When the (11-20) surface of AsCdSbSn (#160) (8.9 Å slab) is calculated with PET-OMat-S (machine-learned potential), the specific surface energy is 0.38 J m-2.
When the (11-20) surface of Ag6InSr2 (#164) (12.3 Å slab) is calculated with TM (remark: doubtful: it includes the strain energy of another functional's geometry), the specific surface energy is 0.99 J m-2.